Computed values

Within DFT (PBEsol), C diffusion along the coincidence interface of Cu(111) with C-terminated 3C-SiC(-1-1-1) (13:9 coincidence cell, rotation angle 13.9°, SiC strained by -1.4% and -1.4%) (remark: the same calculation in r2SCAN missed its lab check; an idealized interface) is found to have an interstitial C migration energy along [$\bar{1}$01] of 1.15 eV and an interstitial C migration energy along [1$\bar{2}$1] of 1.15 eV.